Calculations on the neutral zinc self-interstitial (Zn_i) in Zn2Cd3SSe4 (space group #8) (30-atom host supercell, chemical potentials taken from the elemental phases) with DFT-LDA (remark: doubtful: it includes the strain energy of another functional's geometry) yield a formation energy of 1.73 eV.
With HSE, we obtain for Mg substituting for Au in Au3TaSe4 (space group P-43m) (1 in 12) a theoretical widest gap near the Fermi level of 1.034 eV and a theoretical gap between filled and empty levels of 0.000 eV.
With r²SCAN, we obtain for the (100) surface of TiCuGeSi (space group P4/nmm) (5.4 Å film) a surface energy of 1.95 J/m².
With GGA-PBEsol, we obtain for Sn2Co3 (space group #166) a density of states within about 0.4 eV of the Fermi level of 1.292 states/eV per atom, a spin polarisation near the Fermi level of -34.94 % and a largest spin moment on one atom of 0.457 μB.